{"compound": "Al₂ZnAu₈", "space_group": "No. 12", "method": "DFT (r2SCAN)", "partial DOS of Au 5d states at E_F per eV and Au atom": 0.049, "partial DOS of Zn 3d states at E_F per eV and Zn atom": 0.004, "partial DOS of Al 3p states at E_F per eV and Al atom": 0.26}
{"compound": "Sn₃InMg₁₂", "space_group": "No. 123", "method": "DFT (r2SCAN)", "mean Bader effective charge Q_B of Mg [e]": 1.18, "mean Bader effective charge Q_B of In [e]": -3.53, "mean Bader effective charge Q_B of Sn [e]": -3.56}
{"compound": "Al₂Pd₈Ni", "space_group": "No. 71", "method": "DFT (r2SCAN)", "product of resistivity and electron mean free path along the least favourable axis [×10⁻¹⁶ Ω m²]": 20.4}
{"compound": "BiCuSrAs", "space_group": "No. 129", "method": "r²SCAN+rVV10", "D_calc [g/cc]": 7.26}
{"compound": "InTe3", "space_group": "Cmcm", "method": "r²SCAN+rVV10", "450 nm reflectance [%]": 58, "550 nm reflectance [%]": 64, "633 nm reflectance [%]": 66, "650 nm reflectance [%]": 66}
{"compound": "RhGaCoO₄", "space_group": "No. 91", "method": "r²SCAN+U", "NN Co–O separation [Å]": 1.99, "NN Ga–O separation [Å]": 1.99, "NN Rh–O separation [Å]": 2.05}
{"compound": "Pd8B2Sb", "space_group": "C2/m", "method": "DFT (r2SCAN)", "size of the Sb NMR quadrupolar coupling C_Q [MHz]": 103, "Sb NQR frequency ν_NQR (highest line) [MHz]": 28.6}
{"compound": "TiCs₂Ge₃O₉", "space_group": "No. 176", "method": "DFT (r2SCAN)", "bulk modulus divided by modulus of rigidity": 1.55, "speed of longitudinal sound waves [km/s]": 5.27, "transverse speed of sound [km/s]": 3.10, "v_m [km/s]": 3.44, "θ_Debye [K]": 409, "minimum phonon thermal conductivity [W/mK]": 1.0}
{"compound": "Mg2InNbO6", "space_group": "R3", "method": "DFT (r2SCAN)", "CBM effective mass [m_0]": 1.50}
{"compound": "SnAg₂La", "space_group": "No. 225", "method": "DFT (r2SCAN)", "5s-projected electron count per Sn site in the occupied bands": 1.5, "centroid of the occupied Sn 5s PDOS (E_F = 0) [eV]": -7.67, "5p-projected electron count per Sn site in the occupied bands": 3.1, "centroid of the occupied Sn 5p PDOS (E_F = 0) [eV]": -2.65}
{"compound": "copper tungsten selenide", "space_group": "No. 111", "method": "r²SCAN+rVV10", "ΔE_f [eV per atom]": -0.36}
{"compound": "MoTlLiO₄", "space_group": "No. 8", "method": "r²SCAN shifted to the HSE06 gap", "refractive index n for 589 nm light polarised at 16° to the c axis": 1.97, "index of refraction at 589 nm along a principal axis tilted 17° from a": 1.98, "refractive index n_b at 589 nm": 1.98}
{"compound": "cobalt(III) phosphate", "space_group": "No. 20", "method": "r²SCAN+U", "ΔE_f [eV per atom]": -1.89}
{"compound": "CuAgSb", "space_group": "F-43m", "method": "DFT (r2SCAN)", "ħω_p [eV]": 6.97, "rms band velocity at the Fermi level [×10⁵ m/s]": 10.5, "product of resistivity and mean free path [×10⁻¹⁶ Ω m²]": 10.8}
{"compound": "InSc₂Na₃Se₆", "space_group": "No. 12", "method": "DFT (r2SCAN)", "m_e* (2° from [100]) [m_0]": 0.49, "electron effective mass along the b axis [m_0]": 0.50, "conduction-band effective mass at 2° from the normal to the (001) plane [m_0]": 6.5}
{"compound": "ScKGeS₄", "space_group": "No. 11", "method": "r²SCAN+rVV10", "3p-projected electron count per K site in the occupied bands": 6.0, "DOS-weighted average of E − E_VBM over occupied K 3p states [eV]": -13.28, "3d-projected electron count per Sc site in the occupied bands": 1.5, "4s-projected electron count per Ge site in the occupied bands": 1.1, "DOS-weighted average of E − E_VBM over occupied Ge 4s states [eV]": -10.29, "4p-projected electron count per Ge site in the occupied bands": 2.2}
{"compound": "AcLa₂Cs₃Se₆", "space_group": "No. 12", "method": "r²SCAN+rVV10", "effective hole mass parallel to b [m_0]": 1.0, "hole mass along the a-axis [m_0]": 1.0, "hole effective mass perpendicular to the ab plane [m_0]": 2.9}
{"compound": "Zn₂Au₈Cu₃", "space_group": "No. 65", "method": "DFT (r2SCAN)", "450 nm reflectance [%]": 55, "550 nm reflectance [%]": 70, "633 nm reflectance [%]": 80, "650 nm reflectance [%]": 81}
{"compound": "MgCr2HfS6", "space_group": "R3", "method": "DFT (r2SCAN)", "compression modulus [GPa]": 91}
{"compound": "Zn₅PdCa₂", "space_group": "No. 63", "method": "DFT (r2SCAN)", "CIE 1976 lightness": 89, "a* coordinate in CIELAB color space": -1, "CIELAB b*": 3, "C*_ab": 3}
{"compound": "In₃CuPd₂Sc₃", "space_group": "No. 189", "method": "DFT (r2SCAN)", "calculated band gap E_g [eV]": 0.00}
{"compound": "Mg6In5Sb", "space_group": "P2/m", "method": "DFT (r2SCAN)", "ħω_p [eV]": 7.14, "rms band velocity at the Fermi level [×10⁵ m/s]": 11.0, "product of resistivity and mean free path [×10⁻¹⁶ Ω m²]": 11.1, "ω_p,min [eV]": 6.66, "largest intraband plasma frequency [eV]": 7.97, "resistivity × MFP along the best axis [×10⁻¹⁶ Ω m²]": 9.38}
{"compound": "CrRbIO₆", "space_group": "No. 5", "method": "DFT (r2SCAN)", "n-type DOS effective mass [m_0]": 26, "effective density of states for electrons at T = 300 K [cm^-3]": 3.3e+21, "energy difference from the first conduction band to the next with the same spin [eV]": 1.02, "effective mass of a hole (m*_h) [m_0]": 10, "hole DOS effective mass [m_0]": 11, "effective density of states in the valence band at 300 K [cm^-3]": 8.8e+20}
{"compound": "Sn(NH3)2F4", "space_group": "P21/c", "method": "r²SCAN+rVV10", "energy above the ground-state hull [meV per atom]": 0.0, "energy of cohesion [eV per atom]": 3.76, "D_calc [g/cc]": 3.24, "ΔE_f with SOC [eV per atom]": -1.406}